r2SCAN on r2SCAN+rVV10 geometries predicts that an O atom (bonded to C, and to Hf of the surface; O-C 1.17 Å, O-surface Hf 2.45 Å; one of 2 alike) of intact adsorbed dicobalt hexacarbonyl tert-butylacetylene on clean (-111)-oriented monoclinic HfO₂ surface (adsorbate coverage of 0.76 per nm²) (remark: at best metastable, as a reacted form is lower) has a ground-state QTAIM charge of O of -1.23 e and a spread of initial-state O 1s binding-energy shifts over like sites (maximum minus minimum) of 0.14 eV.

r²SCAN gives an Ir-on-Ti substitution (Ir(Ti)) in tetragonal SrTiO₃ (space group I4/mcm) (charge -1, atom: O with 1 Ti at 1.88 Å, 1 Ir at 2.01 Å and 4 Sr at 2.68 to 2.85 Å, 2.0 Å from the defect) an O Bader charge q (ground state) of -1.21 e and an O Bader charge variation ΔQ with respect to the perfect lattice of 0.10 e.

r²SCAN gives a Ti-on-Hf substitution adjacent to an Y-on-Zr substitution (Ti(Hf)–Y(Zr)) in HfZrO₄ (space group Pc) (polar o-phase, (001) planes stacked Hf/Zr/Hf/Zr, q = -1) a net Bader charge of one oxygen atom located 0.9 Å from the centre of the defect of -1.25 e, a net Bader charge of one oxygen atom located 2.1 Å from the centre of the defect of -1.25 e, a net Bader charge of one oxygen atom located 2.2 Å from the centre of the defect of -1.32 e, a net Bader charge of one oxygen atom located 2.6 Å from the centre of the defect of -1.31 e, a net Bader charge of one oxygen atom located 2.7 Å from the centre of the defect of -1.29 e and a net Bader charge of one oxygen atom located 2.8 Å from the centre of the defect of -1.34 e.

r²SCAN predicts that a Hf-on-La substitution adjacent to a Sr-on-La substitution (Hf(La)–Sr(La)) in hexagonal La₂O₃ (q = 0, 4-fold coordinated O site, host O–La bond lengths 2.37–2.45 Å) has a net Bader charge of one oxygen atom located 1.3 Å from the centre of the defect of -1.39 e, a net Bader charge of one oxygen atom located 2.2 Å from the centre of the defect of -1.38 e, a net Bader charge of one oxygen atom located 2.3 Å from the centre of the defect of -1.35 e, a net Bader charge of one lanthanum atom located 2.3 Å from the centre of the defect of 2.08 e, a net Bader charge of one oxygen atom located 2.8 Å from the centre of the defect of -1.38 e and a q_Bader(O) averaged over 2 atoms 3.1 Å from the defect center of -1.40 e.